First-principles data

- clean (100)-oriented TiN surface, reaction RuCp2 → C10H9Ru* + H* (by C-H scission, on the surface's metal atoms; RuCp2 = bis(cyclopentadienyl)ruthenium) at a full inhibitor layer of bis(dimethylamino)dimethylsilane (bound by SiMe2(NMe2)2 → SiC4H12N* + C2H6N*; 1.1 per nm²), less one molecule per cell,, 1.78 nm² periodic slab, gas held at 10 Pa: transition-state theory on r2SCAN+rVV10 (remark: not checked against measurements; an unconfirmed saddle; assumes that the H is carried off; other bonds change too; with estimated vibrations) log10 of the net turnover frequency in s⁻¹ at 150 °C, neglecting competing reactions -0.3, log10 of the net turnover frequency in s⁻¹ at 250 °C, neglecting competing reactions -0.2, log10 of the net turnover frequency in s⁻¹ at 350 °C, neglecting competing reactions -0.1
- a-Si$_{3}$N$_{4}$ surface bearing 4.3 NH$_{2}$ groups and 4.3 NH groups per nm², reaction [C5H7O2]* + Ru(dmbd)(CO)3 → [C5H7O2]Ru(dmbd)(CO)2* + CO (Ru(dmbd)(CO)3 = tricarbonyl(2,3-dimethylbutadiene)ruthenium) at a full inhibitor layer of acetylacetone (enol) (bound by Hacac + NH2* → C5H7O2* + NH3; 3.4 per nm²), less one molecule per cell,, 1.16 nm² periodic slab, gas held at 10 Pa: transition-state theory on ωB97M-V//r2SCAN+rVV10 (remark: not checked against measurements; an unconfirmed saddle; its edge-sharing tetrahedra may be unusually reactive; one patch of a glass that a learned potential made; the slab has a lower form; with estimated vibrations) log10 of the net turnover frequency in s⁻¹ at 150 °C, neglecting competing reactions -13.7, log10 of the net turnover frequency in s⁻¹ at 250 °C, neglecting competing reactions -11.1, log10 of the net turnover frequency in s⁻¹ at 350 °C, neglecting competing reactions -9.4
- bare Cu(111) surface, reaction pyrrole → C4H4N* + H* (by C-H scission), 0.88 nm² periodic slab, gas held at 10 Pa: transition-state theory on rev-vdW-DF2//r2SCAN+rVV10 (remark: this method missed its lab check on sticking probabilities; assumes that the H is carried off; with estimated vibrations) log10 of the net turnover frequency in s⁻¹ at 150 °C, neglecting competing reactions -7.2, log10 of the net turnover frequency in s⁻¹ at 250 °C, neglecting competing reactions -5.7, log10 of the net turnover frequency in s⁻¹ at 350 °C, neglecting competing reactions -4.6, log10 of the net turnover frequency in s⁻¹ at 450 °C, neglecting competing reactions -3.7
- amorphous SiO$_{2}$ surface with an OH density of 4.1 nm⁻², reaction C8H11O2Si* + H2 → C8H12O2Si + H* at a full inhibitor layer of trimethoxy(phenyl)silane (bound by SiPh(OMe)3 + H* → SiC8H11O2* + CH4O; 2.1 per nm²), 1.45 nm² periodic slab, gas held at 10 Pa: transition-state theory on r2SCAN+rVV10 (remark: this method missed its lab check on layers' densities and losses; one patch of a glass that a learned potential made; the slab has a lower form) log10 of the net turnover frequency in s⁻¹ at 150 °C, neglecting competing reactions -28.6, log10 of the net turnover frequency in s⁻¹ at 250 °C, neglecting competing reactions -22.7, log10 of the net turnover frequency in s⁻¹ at 350 °C, neglecting competing reactions -18.7, log10 of the net turnover frequency in s⁻¹ at 450 °C, neglecting competing reactions -15.8
- hydroxylated monoclinic ZrO$_{2}$(-111) with 4.5 bridging OH nm⁻², reaction O-H* + Ru(EtCp)2 → O-Ru(EtCp)* + EtCpH (Ru(EtCp)2 = bis(ethylcyclopentadienyl)ruthenium) at a full inhibitor layer of butanal (bound by butanal + H* → C4H9O*; 3.0 per nm²), less one molecule per cell,, 1.33 nm² periodic slab, gas held at 10 Pa: transition-state theory on optB88-vdW//r2SCAN+rVV10 (remark: not checked against measurements; an unconfirmed saddle; the separated products may be too high; with estimated vibrations) log10 of the net turnover frequency in s⁻¹ at 150 °C, neglecting competing reactions -14.3, log10 of the net turnover frequency in s⁻¹ at 250 °C, neglecting competing reactions -11.2, log10 of the net turnover frequency in s⁻¹ at 350 °C, neglecting competing reactions -9.7
- bare Ru(0001), reaction thiophene → C4H3S* + H* (by C-H scission), 1.01 nm² cell, gas at 10 Pa: transition-state theory on rev-vdW-DF2//r2SCAN+rVV10 (remark: this method missed its lab check on sticking probabilities; assumes that the H is carried off; with estimated vibrations) log10 of the net turnover frequency in s⁻¹ at 150 °C, neglecting competing reactions 4.3, log10 of the net turnover frequency in s⁻¹ at 250 °C, neglecting competing reactions 4.4, log10 of the net turnover frequency in s⁻¹ at 350 °C, neglecting competing reactions 4.4, log10 of the net turnover frequency in s⁻¹ at 450 °C, neglecting competing reactions 4.3
- amorphous Al$_{2}$O$_{3}$ surface with an OH density of 7.2 nm⁻², reaction [C4H12NSi]* + Mo(PhEt)2 → [C4H12NSi]Mo(PhEt)* + PhEt (Mo(PhEt)2 = bis(ethylbenzene)molybdenum) at a full inhibitor layer of bis(dimethylamino)dimethylsilane (bound by SiMe2(NMe2)2 + H* → SiC4H12N* + C2H7N; 1.8 per nm²), less one molecule per cell,, 1.11 nm² periodic slab, gas held at 10 Pa: transition-state theory on HSE06-D3(BJ)//r2SCAN+rVV10 (remark: not checked against measurements; crowded by its periodic images; from a constrained structure, not a true saddle; one patch of a glass that a learned potential made; the slab has a lower form; with estimated vibrations) log10 of the net turnover frequency in s⁻¹ at 150 °C, neglecting competing reactions -27.0, log10 of the net turnover frequency in s⁻¹ at 250 °C, neglecting competing reactions -21.1, log10 of the net turnover frequency in s⁻¹ at 350 °C, neglecting competing reactions -18.1
- bare W(110) surface, reaction [C11H19O2]* + Hf(NMe2)4 → NMe2* + [C11H19O2]Hf(NMe2)3* (Hf(NMe2)4 = tetrakis(dimethylamido)hafnium) at a full inhibitor layer of 2,2,6,6-tetramethyl-3,5-heptanedione (enol) (bound by Hthd → C11H19O2* + ½ H2; 1.3 per nm²), 1.48 nm² periodic slab, gas held at 10 Pa: transition-state theory on rev-vdW-DF2//r2SCAN+rVV10 (remark: not checked against measurements; from a constrained structure, not a true saddle; the final products' energy is unknown; with estimated vibrations) log10 of the net turnover frequency in s⁻¹ at 150 °C, neglecting competing reactions -58.4, log10 of the net turnover frequency in s⁻¹ at 250 °C, neglecting competing reactions -48.6, log10 of the net turnover frequency in s⁻¹ at 350 °C, neglecting competing reactions -41.8
- bare Mo(110) surface, reaction MoOCl4 → MoOCl3* + Cl*, 1.12 nm² periodic slab, gas held at 10 Pa: transition-state theory on r2SCAN+rVV10 (remark: this method missed its lab check on sticking probabilities; a lower, reacted state exists; an upper limit; no saddle was found) log10 of the net turnover frequency in s⁻¹ at 150 °C, neglecting competing reactions 4.2, log10 of the net turnover frequency in s⁻¹ at 250 °C, neglecting competing reactions 4.2, log10 of the net turnover frequency in s⁻¹ at 350 °C, neglecting competing reactions 4.1, log10 of the net turnover frequency in s⁻¹ at 450 °C, neglecting competing reactions 4.1
- amorphous HfO$_{2}$ surface with an OH density of 6.7 nm⁻², reaction CH3O3S* + H2O → MeSO3H + OH* at a full inhibitor layer of methanesulfonic acid (bound by MeSO3H + OH* → CH3SO3* + H2O; 4.2 per nm²), 1.19 nm² periodic slab, gas held at 10 Pa: transition-state theory on optB88-vdW//r2SCAN+rVV10 (remark: r2SCAN+rVV10 missed its lab check on layers' densities and losses; a higher saddle may lie on the way; an upper limit; one patch of a glass that a learned potential made; the loss may only thin the layer) log10 of the net turnover frequency in s⁻¹ at 150 °C, neglecting competing reactions -17.9, log10 of the net turnover frequency in s⁻¹ at 250 °C, neglecting competing reactions -14.3, log10 of the net turnover frequency in s⁻¹ at 350 °C, neglecting competing reactions -11.8, log10 of the net turnover frequency in s⁻¹ at 450 °C, neglecting competing reactions -10.0
- bare Pt(111), reaction BuSH → C4H9S* + H* (by C-H scission; BuSH = butanethiol), 1.07 nm² cell, gas at 10 Pa: transition-state theory on rev-vdW-DF2//r2SCAN+rVV10 (remark: this method missed its lab check on sticking probabilities; assumes that the H is carried off; its electronic state is in doubt; with estimated vibrations) log10 of the net turnover frequency in s⁻¹ at 150 °C, neglecting competing reactions 2.8, log10 of the net turnover frequency in s⁻¹ at 250 °C, neglecting competing reactions 4.2, log10 of the net turnover frequency in s⁻¹ at 350 °C, neglecting competing reactions 4.3, log10 of the net turnover frequency in s⁻¹ at 450 °C, neglecting competing reactions 4.1